| Crystal | Case | Functional | Remark | Result |
|---|---|---|---|---|
| AlN(10-10) (clean surface) | N atom (bonded to H and 2 Si, and to Al of the surface; donating an H bond to N) of intact adsorbed SiMe3(NHSiMe3), adsorbate coverage of 0.59 per nm² | HSE06 ΔSCF on r2SCAN+rVV10 geometries | its lab check passed, but had no case like this; at best metastable, as a reacted form is lower | core-level N 1s binding energy (from the vacuum level of the adsorbate-free surface, calibrated to one measured line) 404.01 eV; core-level N 1s binding-energy shift (relative to the substrate's own line) 2.88 eV |
| β-Si3N4(0001) with 6.0 Si-H and 6.0 NH per nm² | surface N atom (bonded to 2 Si, and to O of the adsorbate; 0.3 Å above the adsorbate-free surface's top heavy atom) beside reacted O3 (split into OH (with H from the slab, on Si), O (on Si) and O (on N)), adsorbate coverage of 0.67 per nm² | r2SCAN ΔSCF on r2SCAN+rVV10 geometries | its lab check passed, but had no case like this; other products may be lower; less sure, as electrons probably drifted into a level that the hole pulls down | core-level N 1s binding energy (from the vacuum level of the adsorbate-free surface, calibrated to one measured line) 404.01 eV; core-level N 1s binding-energy shift (relative to the substrate's own line) 2.53 eV; final-state (screening) part of the N 1s shift (relative to the substrate's own line) -0.53 eV |
| (NH2 + H)/Si(100)-(2×1) (one pair per dimer, all NH2 on one side of the row) | surface N atom (bonded to 2 H and Si, and to Cl of the adsorbate; donating an H bond to N; level with the adsorbate-free surface's top heavy atom) beside intact adsorbed ClF3, adsorbate coverage of 0.85 per nm² | HSE06 ΔSCF on r2SCAN+rVV10 geometries | at best metastable, as a reacted form is lower | core-level N 1s binding energy (from the vacuum level of the adsorbate-free surface, calibrated to one measured line) 403.82 eV |
| OH-terminated m-HfO2(-111) (terminal OH: 2.3 nm⁻², bridging OH: 2.3 nm⁻²) | N atom (in C8H24N4Ta; bonded to 2 C and Ta, and to Hf of the surface) of the adsorbed product of the step O-H* + Ta(NMe2)5 → O-Ta(NMe2)4* + HNMe2, adsorbate coverage of 0.76 per nm² | r2SCAN ΔSCF on r2SCAN+rVV10 geometries | its lab check passed, but had no case like this; the product may have lower forms | core-level N 1s binding energy (from the vacuum level of the adsorbate-free surface, calibrated to one measured line) 402.80 eV |
| (101) face of alpha-cristobalite SiO2 carrying 4.9 hydroxyls per square nanometre as single silanols | N atom (in C10H24N3O3W; bonded to 2 C and W) of the adsorbed product of the step O-W(NtBu)2(NMe2)* + O3 → O-W(NtBu)2(NMeCH2-OOOH)* (earlier: W(NtBu)2(NMe2)2 binds at O-H and loses NMe2 as HNMe2), adsorbate coverage of 0.61 per nm² | PBEsol ΔSCF on r2SCAN+rVV10 geometries | its lab check passed, but had no case like this; the product may have lower forms | core-level N 1s binding energy (from the vacuum level of the adsorbate-free surface, calibrated to one measured line) 404.32 eV |